{"compound": "initially bare AlN(10-10) surface at HBr coverage of 1.1 nm⁻²", "system": "0.93 nm² surface cell", "method": "r²SCAN+rVV10", "remark": "from a provisional projection", "mean ICOHP per H–N bond, added H with 1 N neighbours [eV]": -8.52, "ICOBI_avg (H–N) for added H with 1 H–N bonds": 0.85}
{"compound": "β-phase Si3N4(0001) with 6.0 NH2 and 6.0 NH per nm² and 0.7 HCl per nm² adsorbed on it", "system": "1.50 nm² surface cell", "method": "r²SCAN+rVV10", "remark": "from a provisional projection", "mean ICOHP per H–N bond, added H with 1 N neighbours [eV]": -7.96, "ICOBI_avg (H–N) for added H with 1 H–N bonds": 0.70}